Formula	System	Functional	Remark	Dissociation energy at 0 K [eV]
the gas-phase dissociation BaH⁻ → Ba + H⁻	-	ωB97M-V//ωB97X-D3(BJ)	not checked against measurements	2.00
the gas-phase dissociation SiH3OO⁺ → O2 + SiH3⁺	parent molecule: silylperoxyl radical	ωB97M-V//ωB97X-D3(BJ)	not checked against measurements; the ion is at best metastable	0.68